Simulation summary

amorphous indium-gallium oxide (1:5 In:Ga), In atom (bonded to 4 O; to 5 O without the defect; 2.22 Å from the defect) at an O vacancy holding one H (charge +1; as H on metal; the missing O was bonded to 1 In and 2 Ga; nearest metals Ga at 1.7 Å, In at 2.2 Å, Ga at 2.8 Å, Ga at 3.0 Å and Ga at 3.3 Å) by r2SCAN (remark: not checked against measurements; a learned potential made the glass; includes a lasting rearrangement of the glass; without the cell's charged background, about 0.2 eV higher per unit of positive charge; with the core hole its sign may differ) => ΔEB(In 1s, initial state) with respect to the pristine-film In average 0.49 eV, In 1s binding energy shift without final-state effects, relative to the same atom in the absence of the defect 0.24 eV
amorphous indium-gallium oxide (2:1 In:Ga), In atom (bonded to 6 O; 2.93 Å from the defect) at interstitial H (charge -1; as a hydroxyl; nearest metals Ga at 2.5 Å, In at 2.5 Å, In at 2.9 Å, In at 2.9 Å and Ga at 2.9 Å) by r2SCAN (remark: not checked against measurements; a learned potential made the glass; metals trap two of the electrons, and in HSE06 such forms are almost never as stable as charge +1; includes a lasting rearrangement of the glass; without the cell's charged background, about 0.2 eV higher per unit of positive charge; with the core hole its sign may differ) => ΔEB(In 1s, initial state) with respect to the pristine-film In average 0.06 eV, In 1s binding energy shift without final-state effects, relative to the same atom in the absence of the defect 0.29 eV
amorphous indium-zinc oxide (2:1 In:Zn), In atom (neighbours O at 2.12, 2.16, 2.16 and 2.20 Å; H at 1.82 Å; nearest metal In at 3.24 Å; 1.82 Å from the defect) at an O vacancy holding two H (charge 0; as two H on metals; the missing O was bonded to 4 In; nearest metals In at 1.7 Å, In at 2.4 Å, In at 2.4 Å, In at 2.8 Å and Zn at 3.7 Å) by r2SCAN (remark: not checked against measurements; a learned potential made the glass; includes a lasting rearrangement of the glass; with the core hole its sign may differ) => ΔEB(In 1s, initial state) with respect to the pristine-film In average 0.25 eV, In 1s binding energy shift without final-state effects, relative to the same atom in the absence of the defect -0.12 eV
amorphous indium-gallium oxide (3:1 In:Ga), In atom (bonded to 6 O; to 5 O without the defect; 3.70 Å from the defect) at an O vacancy (charge +2; the missing O was bonded to 4 In; nearest metals In at 2.2 Å, In at 2.4 Å, In at 2.7 Å, In at 2.7 Å and In at 3.3 Å) by r2SCAN (remark: not checked against measurements; a learned potential made the glass; includes a lasting rearrangement of the glass; without the cell's charged background, about 0.2 eV higher per unit of positive charge; with the core hole its sign may differ) => ΔEB(In 1s, initial state) with respect to the pristine-film In average -0.04 eV, In 1s binding energy shift without final-state effects, relative to the same atom in the absence of the defect -0.14 eV
amorphous In-Ga-Zn-O (In:Ga:Zn = 3:2:1), In atom (bonded to 6 O; 3.78 Å from the defect) at an O vacancy with one H 2.3 Å away (charge -1; as H on metal; the missing O was bonded to 2 In and 2 Ga; the metals nearest to the vacant site are In at 1.8 Å, Ga at 2.2 Å, In at 2.4 Å, Ga at 2.4 Å and In at 2.8 Å) by r2SCAN (remark: not checked against measurements; a learned potential made the glass; metals trap two of the electrons, and in HSE06 such forms are almost never as stable as charge +1; without the cell's charged background, about 0.2 eV higher per unit of positive charge; with the core hole its sign may differ) => ΔEB(In 1s, initial state) with respect to the pristine-film In average 0.27 eV, In 1s binding energy shift without final-state effects, relative to the same atom in the absence of the defect 0.07 eV
amorphous indium-zinc oxide (1:1 In:Zn), In atom (with a share of the trapped electrons; neighbours O at 2.08, 2.14, 2.31 and 2.39 Å; nearest metal Zn at 2.51 Å; 3.5 Å from the defect) at interstitial H (charge -1; as a hydroxyl; nearest metals Zn at 2.5 Å, In at 2.6 Å, In at 2.8 Å, Zn at 2.8 Å and In at 3.5 Å) by r2SCAN (remark: not checked against measurements; a learned potential made the glass; it may ionize in a larger cell; metals trap two of the electrons, and in HSE06 such forms are almost never as stable as charge +1; includes a lasting rearrangement of the glass; without the cell's charged background, about 0.2 eV higher per unit of positive charge; with the core hole its sign may differ) => ΔEB(In 1s, initial state) with respect to the pristine-film In average 0.09 eV, In 1s binding energy shift without final-state effects, relative to the same atom in the absence of the defect 0.05 eV
amorphous In-Ga-Zn-O (In:Ga:Zn = 3:1:2), In atom (bonded to 5 O; 3.19 Å from the defect) at interstitial H (charge -1; as H on metal; nearest metals In at 1.9 Å, In at 2.0 Å, Zn at 2.3 Å, Zn at 2.8 Å and In at 3.2 Å) by r2SCAN (remark: not checked against measurements; a learned potential made the glass; usually not the lowest form at this charge; without the cell's charged background, about 0.2 eV higher per unit of positive charge; with the core hole its sign may differ) => ΔEB(In 1s, initial state) with respect to the pristine-film In average -0.04 eV, In 1s binding energy shift without final-state effects, relative to the same atom in the absence of the defect -0.10 eV
amorphous indium-zinc oxide (1:2 In:Zn), In atom (bonded to 5 O; 3.68 Å from the defect) at an O vacancy holding one H (charge +1; as H on metal; the missing O was bonded to 3 Zn; nearest metals Zn at 1.7 Å, Zn at 1.8 Å, Zn at 2.7 Å, Zn at 2.9 Å and Zn at 3.2 Å) by r2SCAN (remark: not checked against measurements; a learned potential made the glass; without the cell's charged background, about 0.2 eV higher per unit of positive charge; with the core hole its sign may differ) => ΔEB(In 1s, initial state) with respect to the pristine-film In average -0.27 eV, In 1s binding energy shift without final-state effects, relative to the same atom in the absence of the defect -0.20 eV
amorphous In-Ga-Zn-O (In:Ga:Zn = 2:3:1), In atom (bonded to 5 O; 3.98 Å from the defect) at an O vacancy holding two H (charge +2; as one H on metal and a hydroxyl; the missing O was bonded to 1 In and 2 Ga; nearest metals Ga at 1.8 Å, In at 2.2 Å, Ga at 2.5 Å, Ga at 3.4 Å and Ga at 3.8 Å) by r2SCAN (remark: not checked against measurements; a learned potential made the glass; without the cell's charged background, about 0.2 eV higher per unit of positive charge; with the core hole its sign may differ) => ΔEB(In 1s, initial state) with respect to the pristine-film In average -0.46 eV, In 1s binding energy shift without final-state effects, relative to the same atom in the absence of the defect -0.05 eV
amorphous In2O3, In atom (bonded to 6 O; 3.49 Å from the defect) at interstitial H (charge -1; as a hydroxyl; nearest metals In at 2.6 Å, In at 2.7 Å, In at 2.9 Å, In at 3.2 Å and In at 3.2 Å) by r2SCAN (remark: not checked against measurements; a learned potential made the glass; metals trap two of the electrons, and in HSE06 such forms are almost never as stable as charge +1; includes a lasting rearrangement of the glass; without the cell's charged background, about 0.2 eV higher per unit of positive charge; with the core hole its sign may differ) => ΔEB(In 1s, initial state) with respect to the pristine-film In average 0.00 eV, In 1s binding energy shift without final-state effects, relative to the same atom in the absence of the defect 0.08 eV
amorphous indium-gallium oxide (1:1 In:Ga), In atom (bonded to 5 O; to 6 O without the defect; 4.00 Å from the defect) at an O vacancy (charge +2; the missing O was bonded to 2 In and 2 Ga; nearest metals Ga at 2.0 Å, Ga at 2.1 Å, In at 2.4 Å, In at 2.5 Å and Ga at 3.2 Å) by r2SCAN (remark: not checked against measurements; a learned potential made the glass; without the cell's charged background, about 0.2 eV higher per unit of positive charge; with the core hole its sign may differ) => ΔEB(In 1s, initial state) with respect to the pristine-film In average 0.42 eV, In 1s binding energy shift without final-state effects, relative to the same atom in the absence of the defect 0.21 eV
amorphous In-Ga-Zn-O (In:Ga:Zn = 4:1:1), In atom (bonded to 5 O; 3.19 Å from the defect) at an O vacancy holding two H (charge +2; as one H on metal and a hydroxyl; the missing O was bonded to 3 In; nearest metals In at 2.1 Å, In at 2.1 Å, In at 2.2 Å, In at 3.0 Å and In at 3.5 Å) by r2SCAN (remark: not checked against measurements; a learned potential made the glass; the structure isn't a minimum in HSE06; without the cell's charged background, about 0.2 eV higher per unit of positive charge; with the core hole its sign may differ) => ΔEB(In 1s, initial state) with respect to the pristine-film In average 0.39 eV, In 1s binding energy shift without final-state effects, relative to the same atom in the absence of the defect 0.06 eV
amorphous In-Ga-Zn-O (In:Ga:Zn = 2:1:2), In atom (neighbours O at 2.04, 2.15, 2.30, 2.34 and 2.39 Å; H at 1.85 Å; nearest metal Zn at 3.03 Å; 1.85 Å from the defect) at an O vacancy holding two H (charge 0; as two H on metals; the missing O was bonded to 2 In and 1 Zn; nearest metals Zn at 2.0 Å, In at 2.1 Å, Zn at 2.9 Å, In at 3.1 Å and Zn at 3.4 Å) by r2SCAN (remark: not checked against measurements; a learned potential made the glass; includes a lasting rearrangement of the glass; with the core hole its sign may differ) => ΔEB(In 1s, initial state) with respect to the pristine-film In average 0.11 eV, In 1s binding energy shift without final-state effects, relative to the same atom in the absence of the defect -0.03 eV
amorphous indium-zinc oxide (5:1 In:Zn), In atom (bonded to 6 O; to 5 O without the defect; 2.86 Å from the defect) at interstitial H (charge -1; as a hydroxyl; nearest metals In at 2.5 Å, In at 2.5 Å, In at 2.6 Å, In at 2.9 Å and In at 2.9 Å) by r2SCAN (remark: not checked against measurements; a learned potential made the glass; the structure isn't a minimum in HSE06; it may ionize in a larger cell; metals trap two of the electrons, and in HSE06 such forms are almost never as stable as charge +1; includes a lasting rearrangement of the glass; without the cell's charged background, about 0.2 eV higher per unit of positive charge; with the core hole its sign may differ) => ΔEB(In 1s, initial state) with respect to the pristine-film In average -0.06 eV, In 1s binding energy shift without final-state effects, relative to the same atom in the absence of the defect -0.13 eV
amorphous In-Ga-Zn-O (In:Ga:Zn = 3:1:1), In atom (bonded to 6 O; 3.52 Å from the defect) at an O vacancy holding one H (charge -1; as H on metal; the missing O was bonded to 2 In and 2 Zn; nearest metals Zn at 1.7 Å, In at 2.2 Å, Zn at 2.3 Å, In at 2.6 Å and Zn at 3.7 Å) by r2SCAN (remark: not checked against measurements; a learned potential made the glass; it may ionize in a larger cell; metals trap two of the electrons, and in HSE06 such forms are almost never as stable as charge +1; without the cell's charged background, about 0.2 eV higher per unit of positive charge; with the core hole its sign may differ) => ΔEB(In 1s, initial state) with respect to the pristine-film In average -0.31 eV, In 1s binding energy shift without final-state effects, relative to the same atom in the absence of the defect -0.39 eV
amorphous InGaZnO4, In atom (neighbours O at 2.12, 2.12, 2.14 and 2.16 Å; H at 1.80 Å; nearest metal Zn at 2.98 Å; 1.8 Å from the defect) at interstitial H (charge -1; as H on metal; nearest metals In at 1.8 Å, In at 2.2 Å, Zn at 2.4 Å, Ga at 3.1 Å and Ga at 3.3 Å) by r2SCAN (remark: not checked against measurements; a learned potential made the glass; usually not the lowest form at this charge; includes a lasting rearrangement of the glass; without the cell's charged background, about 0.2 eV higher per unit of positive charge; with the core hole its sign may differ) => ΔEB(In 1s, initial state) with respect to the pristine-film In average 0.22 eV, In 1s binding energy shift without final-state effects, relative to the same atom in the absence of the defect -0.51 eV
amorphous In-Ga-Zn-O (In:Ga:Zn = 2:1:3), In atom (bonded to 5 O; 3.95 Å from the defect) at an O vacancy (charge +2; the missing O was bonded to 3 In and 1 Zn; nearest metals In at 2.3 Å, In at 2.3 Å, In at 2.4 Å, Zn at 2.8 Å and Zn at 3.3 Å) by r2SCAN (remark: not checked against measurements; a learned potential made the glass; without the cell's charged background, about 0.2 eV higher per unit of positive charge; with the core hole its sign may differ) => ΔEB(In 1s, initial state) with respect to the pristine-film In average 0.39 eV, In 1s binding energy shift without final-state effects, relative to the same atom in the absence of the defect 0.14 eV
amorphous In-Ga-Zn-O (In:Ga:Zn = 5:1:6), In atom (bonded to 5 O; 3.82 Å from the defect) at an O vacancy with one H 2.5 Å away (charge -1; as H on metal; the missing O was bonded to 2 In and 2 Zn; the metals nearest to the vacant site are In at 1.6 Å, In at 1.9 Å, In at 2.5 Å, Zn at 2.5 Å and Zn at 2.8 Å) by r2SCAN (remark: not checked against measurements; a learned potential made the glass; it may ionize in a larger cell; metals trap two of the electrons, and in HSE06 such forms are almost never as stable as charge +1; includes a lasting rearrangement of the glass; without the cell's charged background, about 0.2 eV higher per unit of positive charge; with the core hole its sign may differ) => ΔEB(In 1s, initial state) with respect to the pristine-film In average 0.40 eV, In 1s binding energy shift without final-state effects, relative to the same atom in the absence of the defect 0.12 eV
amorphous In-Zn oxide (In:Zn = 1:3), In atom (with a share of the trapped electrons; neighbours O at 2.13, 2.16 and 2.18 Å; nearest metal Zn at 2.53 Å; 2.2 Å from the defect) at an O vacancy holding one H (charge -1; as H on metal; the missing O was bonded to 2 In and 2 Zn; nearest metals Zn at 2.1 Å, In at 2.2 Å, In at 2.3 Å, Zn at 2.8 Å and Zn at 3.0 Å) by r2SCAN (remark: not checked against measurements; a learned potential made the glass; it may ionize in a larger cell; metals trap two of the electrons, and in HSE06 such forms are almost never as stable as charge +1; without the cell's charged background, about 0.2 eV higher per unit of positive charge; with the core hole its sign may differ) => ΔEB(In 1s, initial state) with respect to the pristine-film In average 0.03 eV, In 1s binding energy shift without final-state effects, relative to the same atom in the absence of the defect -0.07 eV
amorphous In-Ga-Zn-O (In:Ga:Zn = 4:2:3), In atom (bonded to 6 O; to 5 O without the defect; 3.67 Å from the defect) at an O vacancy holding two H (charge 0; as two H on metals; the missing O was bonded to 1 In, 1 Ga and 2 Zn; nearest metals Ga at 1.6 Å, Zn at 1.9 Å, In at 2.5 Å, Zn at 2.7 Å and Zn at 3.4 Å) by r2SCAN (remark: not checked against measurements; a learned potential made the glass; with the core hole its sign may differ) => ΔEB(In 1s, initial state) with respect to the pristine-film In average -0.23 eV, In 1s binding energy shift without final-state effects, relative to the same atom in the absence of the defect -0.11 eV
amorphous In-Ga-Zn-O (In:Ga:Zn = 10:1:1), In atom (bonded to 6 O; 3.82 Å from the defect) at an O vacancy holding one H (charge +1; as H on metal; the missing O was bonded to 1 In, 1 Ga and 1 Zn; nearest metals Ga at 1.8 Å, Zn at 2.0 Å, In at 2.2 Å, In at 3.3 Å and In at 3.7 Å) by r2SCAN (remark: not checked against measurements; a learned potential made the glass; the structure isn't a minimum in HSE06; without the cell's charged background, about 0.2 eV higher per unit of positive charge; with the core hole its sign may differ) => ΔEB(In 1s, initial state) with respect to the pristine-film In average 0.76 eV, In 1s binding energy shift without final-state effects, relative to the same atom in the absence of the defect 0.05 eV
amorphous In-Ga-Zn oxide (In:Ga:Zn = 1:4:1), In atom (bonded to 6 O; 3.57 Å from the defect) at an O vacancy holding one H (charge +1; as H on metal; the missing O was bonded to 1 In and 2 Ga; nearest metals Ga at 2.0 Å, In at 2.1 Å, Ga at 2.2 Å, Ga at 3.1 Å and In at 3.6 Å) by r2SCAN (remark: not checked against measurements; a learned potential made the glass; without the cell's charged background, about 0.2 eV higher per unit of positive charge; with the core hole its sign may differ) => ΔEB(In 1s, initial state) with respect to the pristine-film In average -0.37 eV, In 1s binding energy shift without final-state effects, relative to the same atom in the absence of the defect -0.11 eV
amorphous In-Ga-Zn oxide (In:Ga:Zn = 1:1:4), In atom (bonded to 4 O; 2.75 Å from the defect) at interstitial H (charge +1; as a hydroxyl; nearest metals Zn at 2.4 Å, Ga at 2.4 Å, Zn at 2.6 Å, In at 2.7 Å and Ga at 3.3 Å) by r2SCAN (remark: not checked against measurements; a learned potential made the glass; includes a lasting rearrangement of the glass; without the cell's charged background, about 0.2 eV higher per unit of positive charge; with the core hole its sign may differ) => ΔEB(In 1s, initial state) with respect to the pristine-film In average -0.26 eV, In 1s binding energy shift without final-state effects, relative to the same atom in the absence of the defect -0.31 eV